{"compound": "α-cristobalite SiO2(101) at a hydroxyl coverage of 4.9 nm⁻² (one OH per silanol Si)", "system": "reaction O-SiH3* + HCOOH → O-SiH2(O2CH)* + H2 (co-reactant's ligand exchange; following O-H* + SiH3(NiPr2) → O-SiH3* + HNiPr2; the grafted Si is bonded to one O of the surface), slab area 1.63 nm² per cell", "method": "transition-state theory on RPBE//r²SCAN+rVV10", "remark": "r2SCAN+rVV10 missed its lab check on barriers", "log10 of the rate of crossing the barrier in s⁻¹ (from the gas at 1 Torr, per free site, 100 °C)": -15.1, "log10 of the rate of crossing the barrier in s⁻¹ (from the gas at 1 Torr, per free site, 200 °C)": -11.9, "log10 of the rate of crossing the barrier in s⁻¹ (from the gas at 1 Torr, per free site, 300 °C)": -9.8, "log10 of the rate of crossing the barrier in s⁻¹ (from the gas at 1 Torr, per free site, 400 °C)": -8.3, "log10 of the rate constant of crossing the barrier in s⁻¹ (from the adsorbed state, 100 °C)": -7.3, "log10 of the rate constant of crossing the barrier in s⁻¹ (from the adsorbed state, 200 °C)": -3.4}